polar orthorhombic Hf0.5Zr0.5O2 containing Si on 3.12% of cation sites and uncompensated V_O on 1.56% of O sites, stress-free, one quasi-random Zr16Hf15SiO63 cell; HSE06 on r²SCAN+rVV10 geometries (remark: not checked against measurements); theoretical electronic band gap (counting any defect levels) 2.96 eV
non-polar orthorhombic (Pbcn) Hf0.25Zr0.75O2, stress-free, one quasi-random Zr24Hf8O64 cell; r²SCAN+rVV10; theoretical electronic band gap 5.11 eV
perovskite SrTiO3 with 3 Ba for Sr in 8 formula units, one quasi-random cell, stress-free, space group Cm; r²SCAN+rVV10 (remark: not checked against measurements); theoretical electronic band gap 2.46 eV
polar orthorhombic (Pca21) ZrO2 with Ca on 6.25% of the cation sites and compensating vacancies on 3.12% of the O sites, stress-free, one quasi-random Zr30Ca2O62 cell, uniform polarization reversal with the polar and spacer layers swapping roles; HSE06 on r²SCAN+rVV10 geometries (remark: the polar phase is strongly distorted; includes an atom's hop to another site); theoretical electronic band gap (at the transition state) 5.17 eV
polar orthorhombic ZrO2 with Ti substituting for 6.25% of the cations, (111) film at +2% biaxial strain, one quasi-random Zr30Ti2O64 cell; HSE06 on r²SCAN+rVV10 geometries (remark: not checked against measurements); theoretical electronic band gap (counting any defect levels) 4.72 eV
periodic stack of TiO2 and GeO2 (110) layers sharing one rutile lattice, 2 and 2 cation planes in turn, stress-free, space group Pmma; HSE06 on r²SCAN+rVV10 geometries (remark: not checked against measurements); theoretical electronic band gap 3.35 eV
anatase polymorph of TiO2 doped substitutionally with 1 In (for Ti) and interstitially with 1 H per 8 formula units, lowest arrangement found, stress-free, space group Cm; HSE06 on r²SCAN+rVV10 geometries (remark: not checked against measurements); theoretical electronic band gap 3.67 eV
polar Pca2₁ phase of HfO2 with 6.25 cat.% Gd and compensating vacancies on 1.56% of O sites, stress-free, one quasi-random Hf30Gd2O63 cell; LDA (remark: not checked against measurements; 4f levels left out); theoretical electronic band gap (counting any defect levels) 3.36 eV
(Ca, Zr)-codoped w-AlN with Ca on 8.33% and Zr on 8.33% of cation sites, (0001) film at +3% biaxial strain, one quasi-random Al40Ca4Zr4N48 cell; HSE06 on r²SCAN+rVV10 geometries (remark: this method missed its lab check); theoretical electronic band gap (counting any defect levels) 3.41 eV
polar orthorhombic HfO2 with Ti substituting for 18.8% of the cations, stress-free, one quasi-random Hf26Ti6O64 cell, uniform polarization reversal through the tetragonal structure; HSE06 on r²SCAN+rVV10 geometries (remark: the tetragonal structure is distorted); theoretical electronic band gap (at the transition state) 4.50 eV
(Ca, Zr)-codoped w-AlN with Ca on 4.17% and Zr on 4.17% of cation sites, stress-free, one quasi-random Al44Ca2Zr2N48 cell; GGA-PBEsol (remark: the same calculation in HSE06 missed its lab check); theoretical electronic band gap (counting any defect levels) 3.31 eV
sphalerite-structure AlN:Gd (33.3 at.% of cations), stress-free, one quasi-random Al32Gd16N48 cell; HSE06 on r²SCAN+rVV10 geometries (remark: this method missed its lab check; 4f levels left out); theoretical electronic band gap (counting any defect levels) 3.60 eV
perovskite compound BaTiO3, (001) film at +3% biaxial strain, space group Amm2; HSE06 on r²SCAN+rVV10 geometries (remark: not checked against measurements); theoretical electronic band gap 3.97 eV
(Li, Hf)-codoped w-GaN with Li on 4.17% and Hf on 8.33% of cation sites, stress-free, one quasi-random Ga42Hf4Li2N48 cell; r²SCAN+rVV10 (remark: the same calculation in HSE06 missed its lab check); theoretical electronic band gap (counting any defect levels) 1.91 eV
wurtzite AlN with Mg on 8.33% of the cation sites and Si on 8.33% of the cation sites, (0001) film at -1% biaxial strain, one quasi-random Al40Mg4Si4N48 cell; HSE06 on r²SCAN+rVV10 geometries (remark: this method missed its lab check); theoretical electronic band gap (counting any defect levels) 5.11 eV
layered hexagonal (held flat) AlN with Ti on 4.17% of the cation sites and C on 4.17% of the anion sites, stress-free, one quasi-random Al46Ti2C2N46 cell; GGA-PBEsol (remark: the same calculation in HSE06 missed its lab check); theoretical electronic band gap (counting any defect levels) 2.15 eV